When the band of the torsion of OH bonded to B (one mode per cell) at the reacting site before the step B-O-H* + HfCl4 → B-O-HfCl3* + HCl (earlier: BCl3 binds at O-H and loses Cl as HCl, then H2O replaces the grafted group's Cl with OH, releasing HCl (twice)) on α-cristobalite SiO2(101) with 4.9 single silanols per nm² (1.6 nm² cell) is calculated with r2SCAN+rVV10 (remark: not checked against measurements), the infrared intensity (per cell, field normal to the surface) is 66 km/mol.